Computed values

According to PBEsol, the point defect Cl_{S} (site 1 of 8) in Zn2CdBeS4 (Cm, monoclinic) (1 of 16 replaced) has a ΔE_sub of 1.15 eV.

According to PBEsol, the point defect Ag_{Ir} (next to 6 Ir and 6 Ta) in Ir5Ta4 (I4/mmm, tetragonal) (1 of 15 replaced) has a ΔE_sub of 2.40 eV.

According to PBEsol, the point defect Nb_{Ta} in MoTaAs4 (Cm, monoclinic) (1 of 6 replaced) has a ΔE_sub of -0.29 eV.

At the WC level, the point defect S_{As} in HfCu2As2 (P-3m1, trigonal) (1 of 18 replaced) (remark: doubtful: it includes the strain energy of another functional's geometry) shows a ΔE_sub of -0.22 eV.

At the PET-OMat-S (machine-learned potential) level, the point defect Ag_{In} in Bi5InLa2 (Cmmm, orthorhombic) (1 of 4 replaced) shows a ΔE_sub of 0.25 eV.

According to HSE06, the point defect H_{O} (6-fold site) in Cu2SrO3 (Cmmm, orthorhombic) (1 of 18 replaced) (remark: doubtful: the cell isn't fully relaxed) has a ΔE_sub of 2.30 eV.

According to HSE06+D3(BJ), In substituting for Sn (next to 6 S) in ZrSnS2Te2 (P3m1) (1 in 8) has a ΔE_sub of -0.58 eV.

According to SevenNet-l3i5 (machine-learned potential), Cl substituting for F in Rb2ScAgF6 (I4/mmm) (1 in 18) has a ΔE_sub of 2.21 eV.

At the PET-MAD-S 1.6 (machine-learned potential) level, the point defect Cl_{Se} (next to 3 W) in WTaS2Se2 (R3m, rhombohedral) (1 of 8 replaced) (remark: doubtful: it includes the strain energy of another functional's geometry) shows a ΔE_sub of 0.49 eV.

At the HSE06 level, Bi substituting for Se (site 2 of 3) in β-Ga2Se3 (Cc) (1 in 30) (remark: doubtful: it includes the strain energy of another functional's geometry) shows a ΔE_sub of 2.25 eV.

At the PBEsol level, the point defect Ta_{Zr} in strontium zirconate (SrZrO3) (Pnma, orthorhombic) (1 of 8 replaced) shows a ΔE_sub of 2.30 eV.

At the MACE-MPA-0 (machine-learned potential) level, the point defect Sb_{Si} in D88 pentavanadium trisilicide (1 of 12 replaced) shows a ΔE_sub of 1.66 eV.

At the PBEsol level, Ag substituting for Hg (site 2 of 4) in Cd3Hg4Te7 (Cm) (1 in 8) shows a ΔE_sub of 0.54 eV.

At the r2SCAN level, N substituting for O (site 12 of 13) in Ta3V3O13 (Cm) (1 in 26) shows a ΔE_sub of 3.16 eV.

According to rMS-RPBEl, the point defect Ru_{Ir} in Ir4Ba3Ge4 (I-42m, tetragonal) (1 of 12 replaced) (remark: doubtful: it includes the strain energy of another functional's geometry) has a ΔE_sub of 0.51 eV.

According to r2SCAN+SOC, the point defect Hf_{Zr} in Zr2N2Te (P-3m1, trigonal) (1 of 12 replaced) (remark: doubtful: it includes the strain energy of another functional's geometry) has a ΔE_sub of 0.07 eV.

At the PBEsol level, the point defect Ge_{C} (site 2 of 8) in WSi7C8 (Pm, monoclinic) (1 of 16 replaced) shows a ΔE_sub of 3.82 eV.

According to r2SCAN+rVV10, Cd substituting for Al in Mg2AgAlTe4 (I-42m) (1 in 5) has a ΔE_sub of 1.32 eV.

At the LDA level, Si substituting for Ga in CaAg3Ga2 (P6/mmm) (1 in 12) (remark: doubtful: it includes the strain energy of another functional's geometry) shows a ΔE_sub of 0.41 eV.

According to HSE06, the point defect Mg_{Sr} in AgPdSr2 (P4/mmm, tetragonal) (1 of 16 replaced) has a ΔE_sub of 0.25 eV.

According to r2SCAN+rVV10, the point defect Au_{Pb} in β-lead dioxide (P4_2/mnm, tetragonal) (1 of 8 replaced) has a ΔE_sub of 3.55 eV.

According to WC, the point defect Ir_{Si} in eulytine (bismuth orthosilicate) (1 of 6 replaced) (remark: doubtful: it includes the strain energy of another functional's geometry) has a ΔE_sub of 9.07 eV.

At the HSE06 level, the point defect Cu_{Ag} in Al7Ag2La3 (R-3m, rhombohedral) (1 of 8 replaced) shows a ΔE_sub of -0.02 eV.

At the optB88-vdW level, the point defect Mn_{Ga} (site 3 of 4) in Ga4InN5 (Cm, monoclinic) (1 of 12 replaced) (remark: doubtful: it includes the strain energy of another functional's geometry) shows a ΔE_sub of 1.37 eV.